Calculated properties

a rearranged form of amorphous Si3N4 with NH2 and NH, after adsorbing 6.9 HCl per nm², 1.16 nm² cell
functional: r2SCAN+rVV10
remark: a rebuilt layer, which a real surface needn't reach; from a provisional projection; one patch of a glass that a learned potential made
mean ICOHP of the intact back bonds to N before the modification (surface Si bonded to 1 Cl of the added atoms): -8.10 eV
mean ICOHP of the intact back bonds to N after the modification (surface Si bonded to 1 Cl of the added atoms): -8.24 eV